{"compound": "BiPd6La", "space_group": "P4/mmm, No. 123", "system": "Pd-site Ni (next to 4 La and 8 Pd), 1/24 substitution", "method": "HSE06", "substitutional energy [eV]": 1.33}
{"compound": "Al4GaInSb2As4", "space_group": "Cm, No. 8", "method": "PBEsol", "formation energy from the elements [eV/atom]": -0.25}